Computed values

We ran DLPNO-CCSD(T)/CBS//B3LYP-D4 plus ωB97M-V/SMD solvation on the solution-phase reaction HCl + AlCl₂(SbH₂)(H₂O) → AlCl₃(H₂O) + SbH₃ (solvent: water) (1 M undissociated species in pure water, implicit solvent only) (remark: checked against only a few measurements) and found that its Gibbs free energy change for the reaction at 25 °C is -108.3 kJ mol⁻¹.
When the solution-phase reaction HF + Al(OH)₂(NH₂)(H₂O) → NH₃ + AlF(OH)₂(H₂O) (solvent: water) (1 M undissociated species in pure water, implicit solvent only) is calculated with DLPNO-CCSD(T)/CBS//B3LYP-D4 plus ωB97M-V/SMD solvation (remark: checked against only a few measurements; the continuum hydrates HF too weakly), the Gibbs free energy change for the reaction at 25 °C is -31.8 kJ mol⁻¹.
We ran r²SCAN-D4/SMD//B3LYP-D4 on the aqueous reaction Si(CH3)3(NHSiF3) + H2O → Si(CH3)3(NH2) + SiF3(OH) (undissociated molecules at 1 mol/L in pure water, no explicit solvent) (remark: checked against only a few measurements) and found that its Gibbs free energy change for the reaction at 25 °C is -22.2 kJ mol⁻¹.
We ran ωB97M-V/C-PCM//B3LYP-D4 on the solution-phase reaction H₂O₂ + Se(GeH₃)(GeH₂OH) → H₂O + Se(GeH₃)(OGeH₂OH) (solvent: water) (1 M undissociated species in pure water, implicit solvent only) (remark: checked against only a few measurements) and found that its Gibbs free energy change for the reaction at 25 °C is -180.1 kJ mol⁻¹.
We ran DLPNO-CCSD(T)/CBS//B3LYP-D4 plus ωB97M-V/SMD solvation on the solution-phase reaction HF + Si(NH₂)₃(NHSiF₃) → SiF₄ + Si(NH₂)₄ (solvent: water) (1 M undissociated species in pure water, implicit solvent only) (remark: checked against only a few measurements; the continuum hydrates HF too weakly) and found that its Gibbs free energy change for the reaction at 25 °C is -35.8 kJ mol⁻¹.
We ran ωB97M-V/C-PCM//B3LYP-D4 on the solution-phase reaction HCl + Ge(OH)₂(GeH₃)(OGeH₃) → GeH₃(OH) + GeCl(OH)₂(GeH₃) (solvent: water) (1 M undissociated species in pure water, implicit solvent only) (remark: checked against only a few measurements) and found that its Gibbs free energy change for the reaction at 25 °C is -33.8 kJ mol⁻¹.
We ran PBE0-D3(BJ)/SMD//B3LYP-D4 on the solution-phase reaction H₂O + AlCl₂(NH₂)(H₂O) → NH₃ + AlCl₂(OH)(H₂O) (solvent: water) (1 M undissociated species in pure water, implicit solvent only) (remark: checked against only a few measurements) and found that its Gibbs free energy change for the reaction at 25 °C is 37.7 kJ mol⁻¹.
When the solution-phase reaction HOCl + SiH₃(GeH₃) → HCl + SiH₂(OH)(GeH₃) (solvent: water) (1 M undissociated species in pure water, implicit solvent only) is calculated with ωB97M-V/C-PCM//B3LYP-D4 (remark: checked against only a few measurements), the Gibbs free energy change for the reaction at 25 °C is -322.7 kJ mol⁻¹.